Calculated properties

With r2SCAN, we obtain for the noncentrosymmetric orthorhombic Pca2₁ polymorph of HfO2 (monodomain (111) film at a biaxial strain of 0%, Voigt axes set with 1 on the long axis and 3 on the polarization vector counted from the fluorite structure) (remark: not checked against measurements) a piezoelectric constant d33,f of a clamped film (along its normal) of -1.98 pm/V.
With ωB97X-D3(BJ), we obtain for gaseous ZrCl(OH) (name: chloro(hydroxo)zirconium) (remark: a ground state's spin is unsure) a Zr-Cl distance of 2.379 Å, a Zr-O distance of 1.923 Å and a Cl-Zr-O angle of 145 degrees.
Calculations on an isolated pair of neutral Y and Lu atoms (lowest electronic state found, head-on collision, by centre-of-mass energy) with scalar-relativistic MP2 (remark: not checked against measurements) yield a distance of closest approach (at 1 eV) of 2.091 Å, a distance of closest approach (at 30 eV) of 1.449 Å, a distance of closest approach (at 100 eV) of 1.169 Å, a distance of closest approach (at 300 eV) of 0.929 Å and a distance of closest approach (at 1000 eV) of 0.689 Å.
With ωB97X-D3(BJ), we obtain for gaseous MoO3⁻ (doublet, anion of: molybdenum trioxide) a Hirshfeld charge on the Mo atom of 0.60 e, a Hirshfeld charge on each O atom of -0.53 e, a Hirshfeld spin population on the Mo atom of 0.97 and a Hirshfeld spin population on each O atom of 0.01.
Calculations on the gas-phase dissociative ionization e⁻ + Hf(tBu)Cl3 → Hf(tBu)Cl2 + Cl⁺ + 2 e⁻ with PBE0-D3(BJ)//ωB97X-D3(BJ) (remark: not checked against measurements) yield a thermochemical threshold energy at 0 K of 18.31 eV.
With r2SCAN+rVV10, we obtain for the removal of one surface atom as AlBr(g) on initially bare Al(111), after adsorbing 14.5 Br per nm² (0.83 nm² cell) (remark: not checked against measurements; a rebuilt layer, which a real surface needn't reach; an upper bound) a removal energy (at the easiest site found, with any ligands taken from the surface) of 1.79 eV.
Calculations on rutile TiO2 with 1 Mg for Ti and 1 interstitial Mg in 8 formula units (lowest arrangement found, stress-free, space group P1, the ideal rutile cell's axes a ≤ b) with r2SCAN+rVV10 (remark: this method missed its lab check; undoped rutile TiO2 comes out much too soft) yield a soft-mode frequency along a of 171 cm-1, a soft-mode frequency along b of 171 cm-1, a soft-mode frequency along c of 124 cm-1, a soft-mode share of the ionic permittivity along a of 0.12, a soft-mode share of the ionic permittivity along b of 0.18 and a soft-mode share of the ionic permittivity along c of 0.30.
With PBEsol, we obtain for the band of the torsion of CH3 bonded to Si (mixed with the motion of the slab's own bonds; 2 modes per cell) at the reacting site after the step O-H* + SiMe3(NMe2) → O-SiMe3* + HNMe2 on hydroxylated MgO(111), with 13.1 bridging OH per nm² (lateral cell size 0.9 nm²) (remark: not checked against measurements; the product may have lower forms; less sure, as it couples to atoms that were held; rough, from few k-points) an infrared intensity (per cell, summed over both in-plane directions) of 24 km/mol.
With HSE06 (partly with r2SCAN force constants) + T-matrix and Boltzmann transport, we obtain for interstitial N in α-Al2O3 (R-3c) (charge -3, no free-carrier scattering, averaged over directions) (remark: the same calculation in r2SCAN missed its lab check on dopants that give free carriers; the defect's scattering is probably a little low) a threshold defect concentration (lowering the lattice thermal conductivity at 300 K by 10%) of 2.3e+19 cm⁻³ and a threshold defect concentration (lowering the lattice thermal conductivity at 300 K by 50%) of 4.1e+20 cm⁻³.
With RPBE-D3//r2SCAN+rVV10, we obtain for adsorbed RuO4 on a bare monoclinic ZrO2 (-111) surface (not dissociated, surface concentration 0.75E14 cm-2) (remark: not checked against measurements) an adsorption energy (negative if bound) of -0.70 eV.
Calculations on the reaction O-H* + SnI4 → O-SnI3* + HI (first ligand exchange) on hydroxylated rutile SnO2(110), with 4.7 terminal OH and 4.7 bridging OH per nm² (1.29 nm² cell) with r2SCAN+rVV10 (remark: other bonds change too; sensitive to the slab's thickness) yield a length of the new Sn-O bond in the product of 1.97 Å.
Calculations on an In atom (bonded to 6 O at 2.04 to 2.32 Å) in amorphous In-Ga oxide (In:Ga = 1:5) (defect-free, quenched sample 2) with HSE06 on r2SCAN geometries (remark: such values missed their lab check, which had only other elements; a learned potential made the glass) yield a quadrupole coupling C_Q of ¹¹⁵In of 210 MHz.
With a collision-limit estimate on PBE0-D3(BJ), we obtain for the gas-phase reaction TeMe(OMe) → TeMe + OMe (remark: not checked against measurements; spin-orbit coupling is treated only roughly) a log10 of an upper bound on the high-pressure rate constant in s⁻¹ (200 °C) of -3.8, a log10 of an upper bound on the high-pressure rate constant in s⁻¹ (300 °C) of -0.1 and a log10 of an upper bound on the high-pressure rate constant in s⁻¹ (400 °C) of 2.6.
With scalar-relativistic ωB97M-V, we obtain for an isolated neutral Sr–Pt atom pair (pair energy minus the sum of the isolated-atom energies, lowest state found) (remark: not checked against measurements) an interaction energy (0.35 Å apart) of 10040.1 eV, an interaction energy (0.4 Å apart) of 6916.9 eV, an interaction energy (0.45 Å apart) of 4862.3 eV, an interaction energy (0.5 Å apart) of 3446.1 eV, an interaction energy (0.6 Å apart) of 1842.7 eV and an interaction energy (0.7 Å apart) of 1066.9 eV.
With PBE0-D4//rev-vdW-DF2, we obtain for solid In(iPr-guan)(NMe2)2 (molecular solid, P21/c, 4 f.u. per primitive cell, assumed isostructural with the gallium analogue) (remark: the same calculation in rev-vdW-DF2 missed its lab check on differences between like compounds; the real compound may be bridged, and far less volatile) a static sublimation energy (no vibrations) of 98.9 kJ/mol, a sublimation enthalpy at 298 K (estimated as the static energy minus 2RT) of 93.9 kJ/mol and a D4 dispersion part of the static sublimation energy of 109.4 kJ/mol.
Calculations on the product complex of the gas-phase reaction Hf(N(CH3)2)3Cp + SiH(NH2)3 → HfH(N(CH3)2)2Cp + Si(NH2)3(N(CH3)2) (singlet; second reactant: a molecular model of a hydride on nitride; surface modeled: silicon nitride) with PW6B95-D3(BJ)//ωB97X-D3(BJ) (remark: not checked against measurements) yield an enthalpy at 298 K relative to the separated reactants of -38.1 kJ/mol.
With r2SCAN, we obtain for an O atom (bonded to 2 In, 1 Ga and 1 Zn; 3.21 Å from the defect) at an O vacancy holding one H (charge -1; as H on metal; the missing O was bonded to 3 In; nearest metals In at 1.4 Å, In at 2.1 Å, In at 2.3 Å, Zn at 2.9 Å and Zn at 3.3 Å) in amorphous In-Ga-Zn oxide (In:Ga:Zn = 4:2:3) (remark: such values missed their lab check; a learned potential made the glass; it may ionize in a larger cell; metals trap two of the electrons, and in HSE06 such forms are almost never as stable as charge +1) a quadrupole coupling C_Q of ¹⁷O of 2.53 MHz and a field-gradient asymmetry η of 0.78.
With RPBE//r2SCAN+rVV10, we obtain for the etch step (*O)(*Si)(*SiH)SiH + H2O2(g) → (*Si)(*SiH)SiH(OH) + *OOH (H2O2 breaking the Si-O back bond; O inserted in one of its back bonds) on silicon (100) surface in the 2×1 reconstruction with one hydrogen atom at each end of every dimer (periodic slab with a lateral area of 1.18 nm²) (remark: not checked against measurements) a reaction energy (from the separated reactants to the product) of 0.95 eV.
Calculations on a full inhibitor layer of aniline (bound by aniline → C6H6N* + H*, opening a bond of the surface) on dried amorphous SiO2, with strained, exposed Si and 1.4 free OH per nm² (1.45 nm² cell, 1.4 molecules per nm²) with optB88-vdW//r2SCAN+rVV10 (remark: r2SCAN+rVV10 missed its lab check on layers' densities and losses; one more molecule would fit; one patch of a glass that a learned potential made; sensitive to the site; the slab has a lower form) yield a mean reaction energy per molecule of -2.16 eV.
With PBE0-D3(BJ), we obtain for gaseous In(NH2)3 a In-N distance (centre to ligand) of 2.026 Å, an intrinsic atomic orbital charge on the central In of 1.15 e and a Bader charge on the central In of 1.61 e.
With r2SCAN + harmonic transition-state theory, we obtain for DB_In (back bonds to 2 P + 1 O) near the HfO2/InP interface on the In-terminated (001) face of InP (0.9 Å into the InP from interface 2, the lower cation-terminated (001) face of InP against HfO2, total charge 0, reaction: In• + H2 → In-H + H) (remark: one path at one site in one model; the released atom ends up bonded, not free; only H's modes are counted; no tunnelling; not checked against measurements) a kinetic isotope effect on the forward rate, hydrogen over deuterium (at 125 °C) of 5.0, a kinetic isotope effect on the forward rate, hydrogen over deuterium (at 400 °C) of 3.0, a kinetic isotope effect on the reverse rate, hydrogen over deuterium (at 125 °C) of 2.8 and a kinetic isotope effect on the reverse rate, hydrogen over deuterium (at 400 °C) of 1.9.
Calculations on the gas-phase dissociative electron attachment e⁻ + ZnCpMe → ZnMe⁻ + Cp with PBE0-D3(BJ)//ωB97X-D3(BJ) (remark: not checked against measurements) yield a thermochemical threshold energy at 0 K of 2.23 eV.
With r2SCAN+rVV10, we obtain for the etch step *Ti + *OH + HBr(g) → *Ti-Br + H2O(g) (HBr turning OH into H2O) on hydroxylated anatase TiO2(001) bearing 4.7 terminal OH groups per nm² (lateral cell area of 1.28 nm²) (remark: not checked against measurements; other bonds change too) a reaction energy (from the separated reactants to the separated products, at the best site found) of -0.08 eV.
With a collision-limit estimate on CCSD(T)//PBE0-D3(BJ), we obtain for the gas-phase reaction Pd(CO)4 → Pd(CO)3 + CO (remark: not checked against measurements; at the collision or kT/h limit) a log10 of an upper bound on the high-pressure rate constant in s⁻¹ (200 °C) of 13.0 and a log10 of an upper bound on the high-pressure rate constant in s⁻¹ (300 °C) of 13.1.
With LAK + Boltzmann transport with a constant relaxation time, we obtain for AlY2Ge3 (Pnma, no. 62) (r2SCAN-optimized geometry with lattice parameters b < a < c) (remark: the same calculation in r2SCAN missed its lab check on Hall coefficients for a constant mean free path; a component's sign depends on the scattering that is assumed; so anisotropic that a polycrystal's value can lie far from the mean) an ordinary weak-field Hall coefficient at 295 K (negative if electron-like) (field along a) of -5.56 ×10⁻¹⁰ m³/C, an ordinary weak-field Hall coefficient at 295 K (negative if electron-like) (field along b) of -0.687 ×10⁻¹⁰ m³/C, an ordinary weak-field Hall coefficient at 295 K (negative if electron-like) (field along c) of 5.37 ×10⁻¹⁰ m³/C and an ordinary weak-field Hall coefficient at 295 K (negative if electron-like) (averaged over directions) of -0.293 ×10⁻¹⁰ m³/C.
Calculations on SiCl2I2 adsorbed on Si-terminated tetragonal MoSi2(112) with rev-vdW-DF2 (remark: an adsorbate has partly split) yield a shortest bond from adsorbate I to surface Si of 2.55 Å, a longest Cl-Si bond length within the adsorbate of 2.19 Å and a longest Si-I bond length within the adsorbate of 3.03 Å.
Calculations on Ni2B (I4/mcm, no. 140) with r2SCAN + SOC (remark: not checked against measurements) yield a Fermi surface area summed over both spins of 39.3 Å⁻², a mean Fermi velocity of 4.03 ×10⁵ m/s and a density of states at the Fermi level of 0.571 states/(eV atom).
Calculations on the gas-phase dissociative ionization e⁻ + MgH(iPr) → MgH⁺ + iPr + 2 e⁻ with PBE0-D3(BJ)//ωB97X-D3(BJ) (remark: not checked against measurements) yield a thermochemical threshold energy at 0 K of 9.03 eV.
Calculations on Si–N bond rupture upon HF attack on the silicon nitride model compound Si(NH2)3-NHSiF3 in aqueous media (3 additional explicit H₂O, etchant at 1 mol L⁻¹, associative reaction path) with ωB97M-V/SMD//B3LYP-D4 (remark: this method missed its lab check; the change with temperature is unreliable; probably overstates the barrier, as another protonated group would leave first; ωB97M-V's Si-N barriers are far below those from measured etch rates) yield a Gibbs energy barrier at 80 °C (largest rise from the reactants or any minimum reached first) of 88.2 kJ/mol and a log10 of the Eyring rate per bond in s⁻¹ (80 °C, 1 mol/L of etchant) of -0.2.
With r2SCAN+rVV10, we obtain for gadolinium-doped tetragonal Hf0.5Zr0.5O2 (space group P42/nmc) with Gd on 12.5% of its cation sites and compensating vacancies on 3.12% of its O sites (film constrained in plane to the (001) net of the polar phase, biaxially strained by -2%, own lowest-energy orientation, alloy modeled by one Hf14Zr14Gd4O62 SQS) (remark: the tetragonal cell is distorted, and is tetragonal only on average; nearer to cubic than to tetragonal) an effective coordination number of Gd of 7.4, a mean bond length of Gd of 2.335 Å, an effective coordination number of Hf of 6.6, a mean bond length of Hf of 2.122 Å, an effective coordination number of Zr of 6.9 and a mean bond length of Zr of 2.153 Å.
Calculations on the point defect B_i in zinc-blende SiC (defect charge +1, concentration 1e20 cm⁻³, carrier-phonon scattering not included) with r2SCAN + T-matrix and Boltzmann transport (remark: this method missed its lab check on dopants that give free carriers; the defect's scattering is probably a little low) yield a mean phonon-defect scattering rate (2 THz) of 0.087 ns⁻¹, a mean phonon-defect scattering rate (3 THz) of 0.49 ns⁻¹, a mean phonon-defect scattering rate (4 THz) of 1.9 ns⁻¹, a mean phonon-defect scattering rate (6 THz) of 22 ns⁻¹, a mean phonon-defect scattering rate (8 THz) of 110 ns⁻¹ and a mean phonon-defect scattering rate (12 THz) of 120 ns⁻¹.
With r2SCAN on HSE06 geometries, we obtain for the point defect Si_N in AlN (charge 0, spin 1/2, about C1 symmetry, nucleus: N with 4 Al at 1.87 to 1.89 Å, 3.13 Å from the atom with the most spin) (remark: in a test radical the isotropic part was over 25% off the all-electron value) an isotropic ¹⁴N hyperfine coupling a of 5.10 MHz and an axial ¹⁴N hyperfine coupling b (A∥ = a + 2b) of 1.53 MHz.